DFT results

Within HSE06, the arsenic vacancy near the interface between Al2O3 and In-terminated InAs(001) (5.1 Å deep in InAs, measured from interface 1 (upper cation-terminated (001) face of InAs against Al2O3), 4 In neighbours) (remark: one site in one model; the defect moves or rebonds away from this site; this method missed its lab check) is found to have a disproportionation energy U_eff for 2 D^q → D^(q+1) + D^(q−1), q = -2 of -0.06 eV.
Within r2SCAN+rVV10, the reaction Ba* + F* + H2(g) → BaH* + HF(g) at a top Ba atom (originally bonded to 7 F) on BaF2(111) facet (periodic surface cell, 1.48 nm² in area) (remark: not checked against measurements) is found to have a ΔE of ligand uptake of 2.51 eV.
C on O's site next to Zr on Hf's site in monoclinic HfO2 in P21/c (charge +1, spin 1/2, on the O site with 3 Hf at a mean 2.08 Å, about C1 symmetry, nucleus: O with 2 Hf at 2.04 to 2.13 Å and 1 Zr at 2.10 Å, 2.74 Å from the atom with the most spin) was studied in HSE06, where its isotropic ¹⁷O hyperfine constant A_iso equals -6.63 MHz, its ¹⁷O anisotropic HFCC A_aniso (A∥ = A_iso + 2A_aniso) equals -4.01 MHz, its ¹⁷O quadrupole coupling constant equals 0.64 MHz, its electric field gradient asymmetry parameter equals 0.76, its Voronoi spin population of the atom equals 0.030 electrons and its atomic s spin population ρ_s (PAW sphere) equals 0.001 electrons.
a Ti adatom on Rh(111) was studied in transition-state theory on r2SCAN+rVV10 with PBEsol's prefactor (remark: this method missed its lab check on barriers; the slab's magnetism may be an artefact), where its hopping rate per path in the easiest direction at 25 °C equals 1.6e+07 s⁻¹, its hopping rate per path in the easiest direction at 100 °C equals 1.8e+08 s⁻¹, its hopping rate per path in the easiest direction at 250 °C equals 3e+09 s⁻¹ and its hopping rate per path in the easiest direction at 400 °C equals 1.4e+10 s⁻¹.
Within r2SCAN+rVV10 with HSE06 band edges, an interstitial nitrogen atom in orthorhombic Sb2S3 (at the chemical-potential limit giving the lowest formation energy, Δμ(N) = -1.03 eV (elemental reference)) (remark: a lower state may be missing; not checked against measurements) is found to have an energy of formation for net charge -2 with the electron chemical potential at the VBM of 5.81 eV, an energy of formation for net charge -3 with the electron chemical potential at the VBM of 6.35 eV and a formation energy (E_F = E_g/2) of 2.81 eV.
A complex of boron on a lattice site and nitrogen on a lattice site in Ge (spin magnetic moments of 0 and 1 μB in charge states 0 and -1, respectively) was studied in HSE06 (remark: the pair isn't bound at some charges; such barriers missed their lab check, and real ones can be far lower), where its nonradiative electron capture barrier in the Marcus approximation, charge state 0 before capture equals 0.05 eV and its hole capture barrier from Marcus theory (initial charge state -1) equals 0.97 eV.
V_O in amorphous In-Ga-Zn-O (In:Ga:Zn = 1:1:4 at. ratio) (independent structural model 4 with 156 atoms) was studied in r2SCAN + transition-state theory (remark: a learned potential made the glass; not checked against measurements; corrected for the glass's own relaxation), where its trap-limited defect diffusivity at 100 °C as log10(D in cm²/s), E_F at the CBM, trapping in charge state 0 equals -21.0, its trap-limited defect diffusivity at 200 °C as log10(D in cm²/s), E_F at the CBM, trapping in charge state 0 equals -16.9, its trap-limited defect diffusivity at 300 °C as log10(D in cm²/s), E_F at the CBM, trapping in charge state 0 equals -14.1 and its trap-limited defect diffusivity at 400 °C as log10(D in cm²/s), E_F at the CBM, trapping in charge state 0 equals -12.1.
Within HSE06, V_O + N near the interface of a-Al2O3 on a-In3GaZn2O8 (in the amorphous In3GaZn2O8, 6.7 Å away from interface 2) (remark: one site in one model; the glass itself may hold the carrier; includes a wider rearrangement of the stack; an unsure charge correction; its depth differs with its charge; this method missed its lab check) is found to have a (+5/+4) charge transition level above the a-In3GaZn2O8 VBM of 0.77 eV.
Within DD-PBE0 on HSE06 geometries, a complex of hafnium on the aluminum site and an interstitial hydrogen atom in corundum (Al2O3) (charge +1, spin 1/2, about C1 symmetry, nucleus: O with 3 Al at 1.85 to 2.00 Å and 1 Hf at 1.99 Å, 2.33 Å from the atom with the most spin) (remark: this charge is never the stable one) is found to have an isotropic ¹⁷O hyperfine constant A_iso of -3.87 MHz, a ¹⁷O anisotropic HFCC A_aniso (A∥ = A_iso + 2A_aniso) of -4.13 MHz, a ¹⁷O quadrupole coupling constant of 2.40 MHz and a Voronoi spin population of the atom of 0.021 electrons.
Within rev-vdW-DF2//r2SCAN+rVV10, acetylacetone (enol) adsorbed on bare 4H-SiC(11-20) (coverage 0.93 per nm², intact) (remark: the same calculation in r2SCAN+rVV10 missed its lab check; at best metastable, as a reacted form is lower in r2SCAN+rVV10) is found to have an adsorption energy (negative if bound) of -3.64 eV.
layered hexagonal (held flat) AlN with Mg on 16.7% of the cation sites and Si on 16.7% of the cation sites (clamped to the wurtzite phase's (0001) plane at +3% biaxial strain, one quasi-random Al32Mg8Si8N48 cell) was studied in PBEsol (remark: not checked against measurements), where its cell length a equals 3.220 Å and its cell length c equals 4.267 Å.
the reaction Pt(CH3)2(cod)(g) + 10 H2O(g) → Pt(s) + 10 CO(g) + 19 H2(g) (cod: 1,5-cyclooctadiene) was studied in RPBE//rev-vdW-DF2 (remark: this method missed its lab check, putting depositions too far uphill), where its electronic energy of reaction equals 15.93 eV, its thermodynamic driving force as ΔG of reaction at 200 °C, each gas at 1 bar equals 0.61 eV, its thermodynamic driving force as ΔG of reaction at 300 °C, each gas at 1 bar equals -1.75 eV and its thermodynamic driving force as ΔG of reaction at 400 °C, each gas at 1 bar equals -4.14 eV.
Within LC-ωPBE-D3(BJ)/SMD//B3LYP-D4 with no outer waters, the aqueous conversion of [Zr(C2H3O2)(OH)2(H2O)5]⁺ (dodecahedral, singlet, ligand bound by 1 carboxyl O) to [Zr(C2H3O2)(OH)2(H2O)2]⁺ (octahedral, singlet, ligand bound by 2 carboxyl O) (balanced by liquid water; ligand, in any protonation state: acetate) (remark: not checked against measurements) is found to have a standard Gibbs energy change at 25 °C of -20.6 kJ/mol.
Within r2SCAN, a Si dangling bond (backed by two Si and one Ge, a model of the Pb1 centre) with added Br near the interface of SiO2 on Si0.75Ge0.25(001) strained to Si (1.0 Å into the Si0.75Ge0.25 from interface 1) (remark: one site in one model; the site was built around H, so may be tight; a lower structure may be missing; its depth differs with its charge; not checked against measurements) is found to have an E_pass (vs. Br2 molecules, E_F at Si0.75Ge0.25 midgap, exothermic if negative) of -1.21 eV and a passivation reaction energy (negative if exothermic) from HBr, releasing 1/2 H2, Fermi level at mid-gap of Si0.75Ge0.25 of -0.67 eV.
Within RPBE//rev-vdW-DF2, CoCl on Al/Co-terminated CoAl(110) with 3.3 preadsorbed CH3CH(CH2)CH3 per nm² (slab area 0.91 × 10⁻¹⁴ cm² per cell) (remark: the same calculation in rev-vdW-DF2 missed its lab check on clean surfaces) is found to have a formation energy E_f with respect to solid cobalt and gaseous HCl and H2 of -0.70 eV.
An O atom (bonded to 3 Ga; 3.03 Å from the defect) at an O vacancy (charge +2; the missing O was bonded to 1 In and 2 Ga; nearest metals Ga at 1.7 Å, Ga at 1.8 Å, In at 2.1 Å, Ga at 2.9 Å and Ga at 3.2 Å) in amorphous In-Ga-O with In:Ga = 1:1 was studied in HSE06 on r2SCAN geometries (remark: such values missed their lab check; a learned potential made the glass; includes a lasting rearrangement of the glass), where its C_Q(¹⁷O) equals 5.70 MHz.
Within r2SCAN ΔSCF on r2SCAN+rVV10 geometries, a surface Si atom (bonded to 2 Si and 4 Ti, and to P of the adsorbate; 0.1 Å below the adsorbate-free surface's top heavy atom; one of 2 alike) beside reacted PCl3 (split into P (on Si and Ti) and 3 × Cl (on Ti)) on clean C54 TiSi2(001) surface (θ = 0.64 nm⁻²) (remark: its lab check passed, but had no case like this; the thin slab distorts; the surface is metastable, as it has a lower form; other products may be lower) is found to have an E_B(Si 2p3/2) (E_F = 0, calibrated to one experimental line) of 99.35 eV, a Si 2p3/2 binding energy shift relative to the substrate peak of 0.37 eV, an initial-state term of ΔE_B(Si 2p3/2) relative to the substrate line of 0.36 eV and a Si 2p3/2 final-state shift vs. the substrate line of 0.01 eV.
Within PBEsol + Kubo-Greenwood, Ag randomly substituted for Al in CuAl2 in I4/mcm, tetragonal (11.9 defects per 100 lattice sites, i.e. 18% of the Al sublattice, static lattice, directionally averaged) is found to have an electrical resistivity in the T → 0 limit of 28.5 μΩ cm and a specific residual resistivity of the defects ρ_0/c of 2.4 μΩ cm per % of sites.
Within harmonic transition-state theory on optB88-vdW//rev-vdW-DF2, the reaction CH2C(CH2)NCH* → CH2C(CH2)N* + CH* on Ni/Si-terminated NiSi(010) (axes b < a < c) (remark: the same calculation in rev-vdW-DF2 missed its lab check on barriers; the saddle has no imaginary mode on a rigid slab) is found to have a log10 k_f(200 °C) in s⁻¹ of 2.4, a log10 k_f(300 °C) in s⁻¹ of 4.3, a log10 k_f(400 °C) in s⁻¹ of 5.7 and a log10 of the reverse rate coefficient in s⁻¹ per surface site at 300 °C, for unit coverages of the reacting species of -1.5.
Within r2SCAN with half a core hole, a hydroxyl's O at interstitial H (charge +1) in amorphous InGaZnO_x (In/Ga/Zn molar ratio 1/4/1) (remark: such values missed their lab check; a learned potential made the glass; some sites include a lasting rearrangement of the glass) is found to have an E_onset(defect) − E_onset(defect-free) for the O K edge of the same atom, averaged over 32 sites of 1.99 eV, a shift in the O K-edge onset energy relative to the same atom in the defect-free structure, lowest value among 32 sites of 1.18 eV, a displacement of the oxygen K-edge absorption threshold energy from the same atom's defect-free value, maximum over 32 sites of 2.60 eV, a 1σ spread in the O K-edge onset shift across 32 sites of 0.39 eV, an averaged shift in the absorption threshold energy of the O K edge relative to the same atom without the defect, 7 sites bonded to 2 Ga of 1.78 eV and an O K-edge onset shift relative to the same atom without the defect, averaged over the 6 sites bonded to 1 Ga and 1 Zn of 2.12 eV.
Within r2SCAN, Li on Ga's site next to Sn on Ga's site in beta-Ga2O3 in C2/m (in its lowest form at each charge) (remark: not checked against measurements) is found to have a P_min (q = -1, E_F at VBM), lowest principal value of the elastic dipole tensor P_ij (P > 0 for expansion) of 8.9 eV, an intermediate principal value of the force dipole tensor (elastic dipole, positive for dilation of the crystal) in the -1 charge state, E_F at the valence band top of 9.2 eV and a largest principal elastic dipole component, q = -1, Fermi level referenced to and set at the VBM (positive sign for lattice dilation) of 10.6 eV.
Within DD-PBE0 on HSE06 geometries, a complex of magnesium on the silicon site and a silicon-on-nitrogen antisite defect in β-Si3N4 (charge 0, spin 1/2, on the N site with 3 Si at a mean 1.73 Å, about Cs symmetry, nucleus: Si with 3 N at 1.75 to 1.76 Å, with the most spin) is found to have a Voronoi spin population of the atom of 0.274 electrons.
The reaction CoCp(CO)2 → Co(C5H5)(CO)* + CO* (dissociative adsorption) on Nb(110) surface, no adsorbates or surface termination groups (slab model with a 1.23 nm² lateral cell) was studied in rev-vdW-DF2//r2SCAN+rVV10 (remark: not checked against measurements), where its E_ads before reaction (negative = bound) equals -5.27 eV, its reaction energy relative to the separated reactants equals -5.06 eV and its reaction energy relative to the separated reactants, product at the best site found equals -5.39 eV.
the reaction 2 Co(iPr-dad)2(g) + SiHCl3(g) → Co2Si(s) + 21/2 C2H4(g) + 8 HCN(g) + 3 CH4(g) + 3 HCl(g) (iPr-dad: 1,4-diisopropyl-1,4-diazabutadiene) was studied in r2SCAN+rVV10//rev-vdW-DF2 (remark: this method missed its lab check, putting depositions too far uphill), where its electronic energy of reaction equals 21.75 eV, its thermodynamic driving force as ΔG of reaction at 200 °C, each gas at 1 bar equals 3.30 eV, its thermodynamic driving force as ΔG of reaction at 300 °C, each gas at 1 bar equals -0.11 eV and its thermodynamic driving force as ΔG of reaction at 400 °C, each gas at 1 bar equals -3.50 eV.
An O atom (bonded to 2 In, 1 Ga and 1 Zn; to 1 In, 1 Ga and 1 Zn without the defect; 3.53 Å from the defect) at an O vacancy with one H 2.5 Å away (charge -1; as H on metal; the missing O was bonded to 1 In and 2 Zn; the metals nearest to the vacant site are Zn at 1.2 Å, In at 1.9 Å, Zn at 2.8 Å, Ga at 3.1 Å and Ga at 3.4 Å) in low-density non-crystalline InGaZnO4 (mass density 5.24 g/cm³) was studied in r2SCAN (remark: such values missed their lab check; a learned potential made the glass; metals trap two of the electrons, and in HSE06 such forms are almost never as stable as charge +1; the sign means little, as η is near 1), where its C_Q(¹⁷O) equals 2.33 MHz and its quadrupolar asymmetry parameter η_Q equals 0.92.
An O atom (bonded to 2 Ga and 1 Zn; 3.45 Å from the defect) at interstitial H (charge +1; as a hydroxyl; nearest metals Ga at 2.6 Å, In at 2.7 Å, In at 2.7 Å, Zn at 3.2 Å and Ga at 3.2 Å) in amorphous InGaZnO_x (In/Ga/Zn molar ratio 2/3/1) was studied in r2SCAN (remark: such values missed their lab check; a learned potential made the glass; includes a lasting rearrangement of the glass), where its C_Q(¹⁷O) equals 5.74 MHz and its quadrupolar asymmetry parameter η_Q equals 0.60.
Within RPBE//rev-vdW-DF2, cleavage of bromine from surface-bound SiBr2N(CH3)2, with SiBrN(CH3)2 and Br both staying adsorbed, on Mo5Si3(110) terminated by silicon is found to have an activation barrier relative to the adsorbed reactant of 0.25 eV.
A complex of phosphorus on the germanium site and an interstitial oxygen atom in zinc-blende SiGe (an ordered alloy, charge -1, C2v symmetry, local vibrational mode: the 2nd highest of 8) was studied in HSE06 at r2SCAN's lattice, where its harmonic mode frequency ω (64-site supercell, Brillouin zone sampled at one point) equals 584 cm⁻¹.
The etch step SF6(g) → F (on 2 Zr) + SF5 (on 1 O and 1 Zr) (SF6 breaking its S-F bond) on pristine monoclinic ZrO2(001) (periodic surface cell, 1.07 nm² in area) was studied in transition-state theory on rev-vdW-DF2//r2SCAN+rVV10 (remark: not checked against measurements; a lower path may exist; the surface is metastable, as it has a lower form), where its log10(rate/s⁻¹) per free site, from the gas at 1 Torr and 25 °C equals -7.5, its log10(rate/s⁻¹) per free site, from the gas at 1 Torr and 250 °C equals -2.7, its log10(rate/s⁻¹) per free site, from the gas at 1 Torr and 600 °C equals 0.1, its log10 k (k in s⁻¹) at 25 °C, starting from the adsorbed state equals -0.2, its log10 k (k in s⁻¹) at 250 °C, starting from the adsorbed state equals 5.8 and its log10 k (k in s⁻¹) at 600 °C, starting from the adsorbed state equals 9.1.
Within HSE06, an interstitial tungsten atom in 2H-MoSe2 in P63/mmc, hexagonal (remark: this charge state isn't settled) is found to have a nearest-neighbor W-Se distance (charge state +3) of 2.55 Å, a nearest-neighbor W-Se distance (charge state +2) of 2.55 Å and a nearest-neighbor W-Se distance (charge state 0) of 2.30 Å.
Within HSE06, B on Mg's site next to N on O's site in MgO in Fm-3m (charge +1, spin 1/2, about Cs symmetry, nucleus: N with 1 B at 1.44 Å and 5 Mg at 2.23 to 2.50 Å, part of the defect and with the most spin) (remark: this charge is never the stable one) is found to have a N_p↑ − N_p↓ in the atom's PAW sphere of 0.505 electrons.
An O atom (bonded to 2 In and 2 Ga; 3.32 Å from the defect) at an O vacancy (charge +2; the missing O was bonded to 1 In and 2 Ga; nearest metals Ga at 2.5 Å, In at 2.7 Å, In at 3.4 Å, Ga at 3.6 Å and Ga at 3.7 Å) in amorphous In-Ga-O with In:Ga = 1:5 was studied in HSE06 on r2SCAN geometries (remark: such values missed their lab check; a learned potential made the glass; includes a lasting rearrangement of the glass), where its C_Q(¹⁷O) equals 3.00 MHz.